* Br-covered Ge(001)-2×1, reaction H(g) + Br* → HBr(g) (abstraction by a radical) at a surface Ge atom, 2.56 nm² cell: r2SCAN+rVV10 ZPE shift of the initial-state adsorption energy (before reaction) 0.03 eV, ΔZPE of reaction (separated reactants → separated products) 0.14 eV
* 4H-SiC(0001) with a monolayer of OH (one on each top Si site), surface O atom (bonded to H and Si, and to Mo of the adsorbate; donating an H bond to O; level with the adsorbate-free surface's top heavy atom; one of 2 alike) beside the adsorbed product of the step O-H* + MoO2Cl2 → O-MoO2Cl* + HCl, coverage 1.02 per nm²: r2SCAN+rVV10 (remark: an idealized termination; the product may have lower forms) d(O–H) 0.97 Å, d(O–Si) 1.68 Å, substrate–adsorbate bond distance d(O–Mo) 2.51 Å, hydrogen-bond distance from the donated H to the O acceptor 2.25 Å
* TiSi2 (Fddd), Ti vacancy, with a the shortest axis and c the longest: r2SCAN + transition-state theory with r2SCAN vibrations (remark: this method missed its lab check on diffusion in compounds) log10 of the defect diffusion coefficient along the a axis in cm²/s at 300 °C -34.4
* reaction Ta((CH3)3CN)(NH3)* → Ta((CH3)3CN)(NH2)* + H* on N-terminated ε-TaN(10-11): rev-vdW-DF2 (remark: this method puts whole depositions too far uphill) energy of reaction with all species adsorbed separately -1.67 eV
* (110)-oriented TiO$_{2}$/GeO$_{2}$ superlattice in the rutile structure, 2 and 2 cation planes in turn, stress-free, space group Pmma: DD-PBE0 on r2SCAN+rVV10 geometries (remark: not checked against measurements) theoretical band gap 3.25 eV
* cubic indium oxide, Mn$_{In}$, charge 0, spin 2, on the In site with 6 O at a mean 2.19 Å, about C2 symmetry, nucleus: In with 6 O at 2.10 to 2.23 Å, 3.87 Å from the atom with the most spin, mean of 2 alike: DD-PBE0 on HSE06 geometries (remark: the sign means little, as η is near 1) quadrupolar coupling constant C$_{Q}$ of ¹¹⁵In 133 MHz
* RuAl (Pm-3m), O-O pair (interstitial O), CsCl type structure, 108-site supercell, 2.83 Å apart, sharing no host neighbours, each O beside 2 Al: RPBE on rescaled r2SCAN geometries (remark: not checked against measurements; the interaction reaches far, so further shells and periodic images may matter) E$_{b}$ (positive if bound) -0.152 eV
* pristine Ru(0001), reaction RuO4 → RuO3* + O* at a full inhibitor layer of ethanethiol (bound by EtSH → C2H5S* + ½ H2; 6.3 per nm²), 1.57 nm² cell: optB88-vdW//r2SCAN+rVV10 (remark: not checked against measurements; the inhibitors move aside, over an unknown barrier) ΔE, separated reactants → adsorbed products -2.41 eV
* amorphous Al3O3N, reaction Al-O + H2O → Al-OH + H-O of one molecule with one Al-O bond, at one 1.79 Å bond picked as typical, with the attacked Al bonded to 2 O and 2 N, and the leaving O to 3 Al at angles of 89° and 131° to the bond: r2SCAN on r2SCAN+rVV10 geometries (remark: barely checked against measurements; a learned potential made the glass; other bonds change too; probably about 0.2 eV too low, to judge by coupled cluster on molecules; the search is unsure in glasses with a metal; includes the molecule's move from another atom, where it may react more easily; the attacked bond doesn't fully break) activation energy relative to the molecule's lowest-energy state next to the bond 0.62 eV
* Pca2₁ Hf$_{0.5}$Zr$_{0.5}$O$_{2}$, (011) film at -2% biaxial strain, one quasi-random Hf16Zr16O64 cell: DFT-LDA (remark: not checked against measurements) theoretical band gap 4.03 eV
* a free-standing (010) film of 6 cation layers cut from monoclinic (P21/c) ZrO2, with 3 H2O taken up on each face per 27 Å² cell: r2SCAN+rVV10 (remark: not checked against measurements) average bond length in cation layer 1 from the surface (averaged over both surfaces) 2.139 Å, average bond length in cation layer 2 from the surface (averaged over both surfaces) 2.145 Å, average bond length in cation layer 3 from the surface (averaged over both surfaces) 2.144 Å
* hexagonal germanium dioxide, F$_{O}$, in its lowest form at each charge: r2SCAN meta-GGA (remark: not checked against measurements) relaxation volume of the defect with charge +1, electron chemical potential at the VBM -1.3 Å3, relaxation volume of the defect with charge +1, electron chemical potential at the CBM 5.3 Å3, sensitivity of the defect formation energy to biaxial tensile strain in the (001) plane, charge state +1, electron chemical potential at the VBM 18 meV/%, dE_f/dε for uniaxial stress ∥ [100] (ε > 0 in tension, q = +1, E$_{F}$ = E$_{VBM}$, min. over orientations) -4 meV/%, maximum strain derivative of the defect formation energy over orientations, uniaxial tension along [100], charge state +1, Fermi level at the VBM 14 meV/%
* formation of PtF* and HF* from PtF$_{2}$* and H* on the Si-terminated (011) facet of PtSi (unit cell with b < a < c): harmonic transition-state theory on RPBE//rev-vdW-DF2 (remark: a lower minimum lies just before the saddle; only an estimate, as no saddle converged; further bonds break past the saddle) base-10 logarithm of the per-site forward rate constant in s⁻¹ at 200 °C and unit coverages 3.2, base-10 logarithm of the per-site forward rate constant in s⁻¹ at 300 °C and unit coverages 4.9, base-10 logarithm of the per-site forward rate constant in s⁻¹ at 400 °C and unit coverages 6.1
* Re$_{2}$Al with an amorphous structure, melt-quenched: DFT (PBEsol) (remark: not fully relaxed; a learned potential made the glass) minimum Al–Al interatomic distance 2.52 Å, minimum Al–Re interatomic distance 2.45 Å, minimum Re–Re interatomic distance 2.41 Å
* the gas-phase reaction TaF5(NHMe2) → TaF5 + HNMe2: CCSD(T)//PBE0-D3(BJ) (remark: not checked against measurements) ΔH$_{diss}$(298 K) of the bond 153.6 kJ/mol
* reaction Ti(C$_{2}$H$_{5}$)F$_{3}$* + H* → TiF$_{3}$* + C$_{2}$H$_{6}$* on Al-terminated γ-TiAl(110): harmonic transition-state theory on rev-vdW-DF2 (remark: this method missed its lab check on barriers; a much lower path may exist) base-10 logarithm of the per-site forward rate constant in s⁻¹ at 200 °C and unit coverages 0.9, base-10 logarithm of the per-site forward rate constant in s⁻¹ at 300 °C and unit coverages 3.2, base-10 logarithm of the per-site forward rate constant in s⁻¹ at 400 °C and unit coverages 4.8, log10 of the reverse rate constant in s⁻¹ at 300 °C, per site at unit coverages 5.4
* unsupported 6-cation-layer Hf$_{0.5}$Zr$_{0.5}$O$_{2}$ (100) slab cleaved from the antipolar Pbca phase, indexed on a 10.0 × 5.2 × 5.1 Å cell, Hf and Zr in alternate planes, with 1 H2O taken up on each face per 27 Å² cell: one-shot HSE06 on r2SCAN+rVV10 orbitals and geometries (remark: not checked against measurements; sensitive to the arrangement of H; the k-mesh can miss a band edge) mean IE of the two faces 7.59 eV, χ (mean of both faces) 1.90 eV, theoretical band gap (counting any surface states) 5.70 eV
* F–H bond cleavage in adsorbed HF, leaving F* and H*, on TiN(100) with mixed N/Ti termination: harmonic transition-state theory on optB88-vdW//rev-vdW-DF2 (remark: the same calculation in rev-vdW-DF2 missed its lab check on barriers; no saddle, as the path falls straight to the products; a reactant or product has no intact minimum) log10 of the reverse rate constant in s⁻¹ at 300 °C, per site at unit coverages 3.8
* InGaZnO$_{4}$ (amorphous, low density, 5.53 g/cm³), Zn atom (bonded to 5 O; 2.72 Å from the defect) at interstitial H (charge -1; as H on metal; nearest metals Zn at 1.7 Å, Zn at 1.9 Å, Zn at 2.1 Å, Ga at 2.7 Å and Zn at 2.7 Å): r2SCAN meta-GGA (remark: not checked against measurements; a learned potential made the glass; usually not the lowest form at this charge; without the cell's charged background, about 0.2 eV higher per unit of positive charge; with the core hole its sign may differ) Zn 1s XPS binding energy shift (initial-state approximation) referenced to the mean of all Zn sites in the defect-free film -0.80 eV, initial-state ΔBE(Zn 1s) vs. the same atom without the defect -0.10 eV
* amorphous-phase Al$_{2}$O$_{3}$, θ(F) = 7.2 nm⁻², reaction Al* + 3 F* + 3 SiI4(g) → Al vacancy + AlI3(g) + 3 SiFI3(g) at a top Al atom (originally bonded to 2 O and 2 F), 1.11 nm² cell: r2SCAN+rVV10 (remark: this method missed its lab check on which materials etch; one patch of a glass that a learned potential made; the surface is metastable, as it has a lower form) ΔE$_{rxn}$ per atom removed (overall reaction) 2.56 eV
* (001)-oriented TiO$_{2}$/SiO$_{2}$ superlattice in the rutile structure, 2 and 1 cation planes in turn, stress-free, space group P21/c: r2SCAN+rVV10 (remark: not checked against measurements) O-projected weight of the valence band edge 0.98, Ti character of the CBM 0.88, O character of the CBM 0.07, Si character of the CBM 0.05
* amorphous In-Ga-Zn oxide (In:Ga:Zn = 1:1:4), O atom (bonded to 4 Zn; 3.64 Å from the defect) at an O vacancy holding one H (charge +1; as H on metal; the missing O was bonded to 1 Ga and 2 Zn; nearest metals Zn at 1.9 Å, Ga at 1.9 Å, Zn at 2.3 Å, Zn at 3.5 Å and In at 3.6 Å): r2SCAN meta-GGA (remark: not checked against measurements; a learned potential made the glass; without the cell's charged background, about 0.2 eV higher per unit of positive charge; with the core hole its sign may differ) O 1s XPS binding energy shift (initial-state approximation) referenced to the mean of all O sites in the defect-free film -0.40 eV, initial-state ΔBE(O 1s) vs. the same atom without the defect 0.19 eV
* e + Mo(CO) → CO+ + Mo- + e (ion-pair production, gas phase): PBE0-D3(BJ)//ωB97X-D3(BJ) (remark: not checked against measurements) thermochemical onset at 0 K 14.20 eV
* HfO$_{2}$/SiO$_{2}$/Si(001) stack with La doping in the dielectric, mean line of the regular Si atoms inside the amorphous SiO2 on the channel's upper face in a stack: PBEsol ΔSCF on HSE06 geometries (remark: one small model of the interface; the frozen core made Si's shifts 12% too large in test molecules; includes this model's interface dipole) Si 2p binding energy shift relative to the average inside the Si layer 3.49 eV
* single Cu atom on suspended single-layer 1H-MoSe$_{2}$ with one V_Se in the top face, at the transition state for passing through: r2SCAN+rVV10 height relative to the layer mid-plane (negative below) -0.08 Å, atoms-in-molecules (AIM) charge on Cu 0.08 e, Hirshfeld magnetic moment of Cu 0.07 μ_B, net spin moment 1 μ_B, shortest Cu–Mo interatomic distance 2.27 Å, shortest Cu–Se interatomic distance 2.37 Å
* amorphous 1:1:2 indium-gallium-zinc oxide, O atom (bonded to 2 In and 2 Zn; 3.79 Å from the defect) at interstitial H (charge -1; as a hydroxyl; nearest metals Zn at 2.4 Å, Zn at 2.4 Å, Zn at 2.5 Å, Ga at 2.8 Å and In at 3.0 Å): LAK on r2SCAN geometries (remark: such values missed their lab check; a learned potential made the glass; it may ionize in a larger cell; metals trap two of the electrons, and in HSE06 such forms are almost never as stable as charge +1) ¹⁷O quadrupole coupling constant (C_Q) -1.90 MHz
* monoclinic gallium oxide, Ge$_{Ga}$, on the 4i site with 4 O neighbours at a mean 1.85 Å: HSE06 hybrid DFT minimum Ge–O interatomic distance in charge state +1 1.75 Å, displacement of Ge from the lattice site in charge state +1 0.01 Å
* hcp zinc: RPBE lattice parameter a 2.6749 Å, c 5.1679 Å [experiment: a = 2.665, c = 4.946 Å (hexagonal)]
* BN (F-43m), Mg on B's site at the intrinsic stacking fault on (111), charge -1: HSE06 on r2SCAN geometries (remark: not checked against measurements) dopant segregation energy at the site closest to the fault plane, taken from the side of the polar fault with the lower dopant energy, negative values meaning segregation is favored -0.464 eV
* amorphous In-Ga-Zn oxide (In:Ga:Zn = 4:2:3), O atom (bonded to 1 In and 2 Ga; 3.28 Å from the defect) at an O vacancy (charge 0; the missing O was bonded to 2 In and 2 Ga; nearest metals Ga at 1.5 Å, Ga at 1.9 Å, In at 2.4 Å, In at 2.5 Å and Zn at 3.5 Å): r2SCAN meta-GGA (remark: such values missed their lab check; a learned potential made the glass; it may ionize in a larger cell) ¹⁷O quadrupole coupling constant (C_Q) 5.64 MHz, electric-field-gradient (EFG) asymmetry η 0.01
* the gas-phase reaction HfCl4 + SiF(OSiH3)3 → HfCl3F + SiCl(OSiH3)3, second reactant: a molecular model of a fluoride; surface modeled: silica: ωB97M-V//ωB97X-D3(BJ) (remark: another of the model's groups binds in the highest saddle, which may lie too low) Eckart tunneling correction factor for the highest transition state at 100 °C 1, Eckart tunneling correction factor for the highest transition state at 200 °C 1, Eckart tunneling correction factor for the highest transition state at 300 °C 1, Eckart tunneling correction factor for the highest transition state at 400 °C 1
* Zr-doped wurtzite Al$_{0.75}$Sc$_{0.25}$N with Zr on 6.25% of cation sites and charge-compensating vacancies on 2.08% of cation sites, (0001) film at -1% biaxial strain, one quasi-random Al32Sc12Zr3N48 cell, single domain: DFT (PBEsol) (remark: not checked against measurements) elastic constant C$_{11}$ 293 GPa, elastic constant C$_{12}$ 157 GPa, elastic constant C$_{13}$ 127 GPa, elastic constant C$_{33}$ 208 GPa, elastic constant C$_{44}$ 93 GPa